Simulation summary

Formula	Space group	Case	Functional	Remark	Calculated minimum direct energy gap [eV]
In2TaNbO8	P2, no. 3	under biaxial strain of +2.4% in the (010) plane	WC	-	3.220
BiN2F5	Immm, no. 71	using the SbN2F5 cell parameters	GW (G0W0@HSE06)	-	7.559
CsLiTeBr4Cl2	C2	at 4 GPa	r²SCAN	-	2.629
sperrylite (PtAs2)	-	-	rev-vdW-DF2	doubtful: the gap is so narrow that the bands may be crossed or inverted	0.775